Na2HfI6 [R-3], sheet, 3 layers by r2SCAN meta-GGA -> EA 4.01 eV
spinel VMg₂O₄, Pt_Mg, site fraction 1/8 by DFT (PBEsol) -> electronic DOS in a window of about ±0.4 eV centered on the Fermi energy 0.367 states/eV per atom, spin polarisation in the vicinity of the Fermi level 69.69 %
CuCo [R3̄m] by DFT-LDA -> electronic DOS in a window of about ±0.4 eV centered on the Fermi energy 0.813 states/eV per atom, spin polarisation in the vicinity of the Fermi level -48.06 %, largest local spin magnetic moment μ_spin 1.593 μB
PbSr₃O₅ [P4̄3m] by MS1 -> conduction-band effective mass 0.39 m_0
orthorhombic Cu₂BaS₂, (001) facet, 10.2-Å-thick slab by HSE06 hybrid DFT -> surface energy per unit area 0.58 J/m^2
MnLi₂TeO₆ [R3], Se_Te, site fraction 1/4 by HISS -> theoretical largest energy gap near the Fermi level 3.085 eV, theoretical HOMO-LUMO energy gap ΔEHL 3.085 eV, total spin magnetic moment of the cell 12 μB, largest local spin magnetic moment μ_spin 2.784 μB
Ba2Sc2CuAgSe6 [Pm] by PET-OMat-S+D3(BJ) (machine-learned potential) -> volume per atom 24.8 Å^3/atom
Hf₅SSe₈Te [Cm], ultrathin sheet, 2L by HSE06+D3 -> theoretical smallest valence-to-conduction band gap at the same k-point 1.733 eV
MoW₂Ta₃ [P4/mmm] by SCAN+rVV10 (remark: doubtful: it includes the strain energy of another functional's geometry) -> heat of formation -0.13 eV per atom
Co₆Fe₅Si [Immm], (001) facet, 17.7-Å-thick slab by HSE12s -> magnetic moment per atom 2.17 μB per atom
α-elemental tin [Fd3̄m], Ni_Sn, site fraction 1/32 by r2SCAN meta-GGA (remark: doubtful) -> substitution energy 1.56 eV
Zn₅NiPd [P4/mmm] by DFT-LDA -> electronic DOS in a window of about ±0.4 eV centered on the Fermi energy 0.353 states/eV per atom
La₆As₂SeS₃ [C2/m], S_As⁰, pure-element reservoirs, 36-atom supercell by DFT (PBEsol) -> E_f -1.27 eV
ordered Cd₀.₇₅Zn₀.₂₅S [Pm], Te_S (site 1 of 8), 12.5% Te doping by B3LYP -> theoretical largest energy gap near the Fermi level 1.416 eV, theoretical HOMO-LUMO energy gap ΔEHL 1.416 eV
Zn₃La₂Ba [P4/mmm] by optPBE-vdW -> electronic DOS in a window of about ±0.2 eV centered on the Fermi energy 0.897 states/eV per atom
BiSrSe₂F [P4/nmm] by vdW-DF-C09 -> theoretical Eg 0.66 eV
LaPt2AlSi [P4/nmm] by HSE06 hybrid DFT -> electronic DOS in a window of about ±0.4 eV centered on the Fermi energy 0.538 states/eV per atom
GaIn₂TeSe₂ [Cm], ultrathin sheet, layer number N = 1 by SG4 (remark: doubtful: it includes the strain energy of another functional's geometry) -> heat of formation -0.38 eV per atom
Ga₃AlRh₄Li₈ [P4̄3m] by r2SCAN meta-GGA -> reflectance R at λ = 589 nm 68.17 %, 589 nm refractive index 1.664, extinction coefficient k at 589 nm 3.717, extinction coefficient k at 193 nm 1.024
NaLiH6Si4O12 [Cc] by MACE-MPA-0 (machine-learned potential) -> heat of formation -2.21 eV per atom
In₂Pd₂Sc [P3̄m1], Sc_In⁰, simulation box of 30 atoms by mBEEF -> electronic DOS in a window of about ±0.4 eV centered on the Fermi energy 0.370 states/eV per atom
AgV₂O₆ [P1̄], (100) facet, 13.8-Å-thick slab by DFT (PBEsol) -> work function φ 6.62 eV
InCu₂Ba [R3̄m], Ga_In, site fraction 1/8 by r2SCAN meta-GGA -> cell length a 4.491 Å, unit-cell edge length c 17.06 Å, mean dopant–neighbour distance over the 6 closest atoms 2.510 Å, atomic volume change ΔΩ/Ω0 -1.252 %
nickel bismuthide [Cmcm] by DFT (PBEsol) -> electronic DOS in a window of about ±0.2 eV centered on the Fermi energy 0.602 states/eV per atom, ⟨vF⟩ 5.494 10⁵ m/s
RuLi₂Na₂O₄ [C2/m] by optPBE-vdW (remark: not the ground state) -> largest local spin magnetic moment μ_spin 1.409 μB
CoMoP [Pnma], V_Mo⁰, pure-element reservoirs, 24-atom supercell by r2SCAN+rVV10 -> E_f 1.02 eV
BiIn₂SbO₈ [Immm] by r2SCAN meta-GGA -> energy of mixing ΔE_mix (reference states: InBiO₄ and InSbO₄, both in space group Cmmm) 2.507 meV atom⁻¹
Sn₂CdPb₃S₆ [P1̄], V_Pb⁰ (site 2 of 2), simulation box of 36 atoms by HSE06 hybrid DFT -> theoretical largest energy gap near the Fermi level 0.649 eV, theoretical HOMO-LUMO energy gap ΔEHL 0.649 eV
Zr2Ir [I4/mcm] by DFT-LDA -> electronic DOS in a window of about ±0.2 eV centered on the Fermi energy 1.103 states/eV per atom
lithium gallium sulfide [I4̄2d] by r2SCAN meta-GGA -> compression modulus 49 GPa
Ga₈Pd₆Mg [R3̄] by SevenNet-l3i5 (machine-learned potential) -> arithmetic mean of the Voigt and Reuss shear moduli 17.15 GPa, E_VRH 48.65 GPa, C11 119.1 GPa, C12 79.32 GPa, C13 86.16 GPa, C33 164.3 GPa
MoWGe₂Si₂ [Amm2] by SCAN+rVV10 -> electronic DOS in a window of about ±0.4 eV centered on the Fermi energy 0.149 states/eV per atom